ZrSnS4 (C2/c) by r2SCAN+D3(BJ) => CBM effective mass 0.65 mₑ
Li$_4$LaSb$_3$O$_8$ (I4mm, no. 107) by hybrid DFT (HSE06) => CBM effective mass 0.24 mₑ
K2PdZnCdCl8 (Cm) by TASK (remark: doubtful) => CBM effective mass 3.54 mₑ
Ga$_2$Al$_3$N$_5$ (Imm2, no. 44) by PBEsol+D3 (remark: doubtful) => CBM effective mass 0.25 mₑ
Mg$_2$Al$_2$Se$_3$Te$_2$ (P$\bar{3}$m1, no. 164), freestanding sheet, 1 ML by PBEsol+D3(BJ) => CBM effective mass 0.26 mₑ
InGeS3 (P-31m) by rVV10 => CBM effective mass 0.15 mₑ
Li4Hf3TiRh4Pb4 (P-43m) by EV93 => CBM effective mass 2.80 mₑ
InAl$_4$Sb$_5$ (I$\bar{4}$, no. 82) by DFT (r2SCAN) (remark: doubtful) => CBM effective mass 0.29 mₑ
Y$_2$CBr$_2$ (R$\bar{3}$m, no. 166), freestanding sheet, 1 ML by optB88-vdW => CBM effective mass 0.34 mₑ
Cu$_3$AgSi$_2$S$_2$Se$_4$ (P1, no. 1) by DFT (r2SCAN) => CBM effective mass 0.18 mₑ
CsRb$_2$Ag$_3$AsP (R3m, no. 160) by TM => CBM effective mass 0.28 mₑ
MgAg$_2$GeS$_4$ (I$\bar{4}$, no. 82) by hybrid DFT (HSE06) => CBM effective mass 0.23 mₑ